First-principles data

Task: estimate the r²SCAN result for orthorhombic NbVRh in Imma.
Answer: mean Bader charge (Nb) 0.87 e, mean Bader charge (V) 0.58 e and mean Bader charge (Rh) -1.46 e

Q: What does r²SCAN give for triclinic Cu13Si2 in P-1?
A: The volume is 12 Å³/atom.